Computed values

PET-OMat-S (machine-learned potential) predicts that Ti substituting for Zr in Zr2Pd9Ge [P4/mmm] (1 in 4) has a ΔE_sub of 0.75 eV. PET-OMAD-S (machine-learned potential) predicts that a neutral Sn monovacancy (12-fold site) in Y2Sn3Sb [I4_1/amd] (24-atom cell, from the pure elements) has a formation enthalpy of 1.58 eV. SOGGA11 predicts that Sc2Pd9Te [P4/mmm] (remark: doubtful: it includes the strain energy of another functional's geometry) has a formation energy from the elements of -0.65 eV atom⁻¹. PBEsol predicts that Ba2SrPd [Immm] has a cell volume per atom of 45.4 Å³/atom. r²SCAN predicts that Mg4Zn4TeSSe6 [Cm] has an electron effective mass m* of 0.18 mₑ. r2SCAN+D4 gives Ba3InS4Cl [I4/mcm] a computed max. energy gap near EF of 3.327 eV and a computed E_gap (HOMO-LUMO) of 3.327 eV. HSE06 predicts that In substituting for Hg in Cs2HgF5 [P4/mmm] (1 in 4) has a N(E) within ~0.4 eV of EF of 0.270 states/eV per atom. optB88-vdW predicts that Bi substituting for Se in TaPtSe2Te2 [P-3m1] (1 in 8) has a N(E) within ~0.4 eV of EF of 0.457 states/eV per atom. r²SCAN gives a neutral K vacancy in KB3H8 [Cmcm] (72-atom cell) a mean outward NN displacement Δr around the defect of -0.010 Å and a greatest distance moved by any host atom of 0.126 Å. PBEsol predicts that Sb substituting for Ru in Ru2Al3 [I4/mmm] (1 in 10) has a ΔE_sub of 3.10 eV. PBEsol predicts that I substituting for Te (5-fold site) in Na2PtTe2 [Cmc2_1] (1 in 12) has a ΔE_sub of 0.39 eV. PBEsol gives Pb2Ti4O9ClF [Cm] a cell volume per atom of 13.5 Å³/atom. r²SCAN gives MgZn5S3Te3 [P3m1] a computed max. energy gap near EF of 0.679 eV and a computed E_gap (HOMO-LUMO) of 0.679 eV. HSE12s predicts that the (110) surface of BSi2P [I-42d] (8.8 Å film) (remark: doubtful: the run may have ended in a false, metastable or unconverged electronic or spin state) has a WF of 4.74 eV. MACE-MPA-0 (machine-learned potential) gives RhNi3Pt [Cm] a formation energy from the elements of -0.03 eV atom⁻¹. HSEsol predicts that a neutral V vacancy (site 1 of 3) in MoV3Se8 [Pm] (24-atom cell) has a net magnetic moment of the simulation cell (spin only) of 2.659 μ_B and a largest single-site spin moment (m_max) of 1.315 μ_B.